{"compound": "rutile GeO2", "space_group": "P42/mnm", "system": "Y on Ge's site, charge +1, spin 1, about C2v symmetry, nucleus: Ge with 6 O at 1.79 to 1.94 Å, 1.94 Å from the atom with the most spin, mean of 2 alike", "method": "HSE", "⁷³Ge NQCC (eQV_zz/h) [MHz]": 29.8, "η": 0.60, "net spin within the atom's Voronoi cell [electrons]": -0.009, "s-orbital spin population in the atom's PAW sphere [electrons]": -0.003, "p-projected spin magnetization within the atom's PAW sphere [electrons]": -0.007, "N_d↑ − N_d↓ in the atom's PAW sphere [electrons]": -0.002}